Computed values

Pca2₁ ZrO2 with Si on 3.12% and Ti on 3.12% of the cation sites (fully relaxed, single Zr30SiTiO64 SQS) was studied in r2SCAN+rVV10 (remark: the polar phase is strongly distorted), where its mean Born effective charge of Si equals 3.95 e, its mean Born effective charge of Zr equals 5.40 e, its mean Born effective charge of Ti equals 5.38 e and its mean Born effective charge of O equals -2.68 e.